Calculated properties

clean m-ZrO₂(-111), Cl atom (bonded to Si, and to Zr of the surface; Cl-Si 2.20 Å, Cl-surface Zr 2.71 Å) of intact adsorbed SiHCl3, coverage 0.75 per nm²; r²SCAN+rVV10 (remark: at best metastable, as a reacted form is lower); vertical distance above the highest heavy atom of the adsorbate-free surface: 1.6 angstrom
surface-fluorinated monoclinic HfO₂(001) bearing 7.6 bridging fluorine atoms per square nanometer, F atom (bonded to Hf of the surface; F-surface Hf 2.01 Å) of reacted NF3 (split into NO (with O from the slab, with no bond to the surface) and 3 × F (on Hf)), coverage 0.95 per nm²; r²SCAN+rVV10 (remark: one of several forms of this termination; the surface is metastable, as it has a lower form; other products may be lower); vertical distance above the highest heavy atom of the adsorbate-free surface: 0.4 angstrom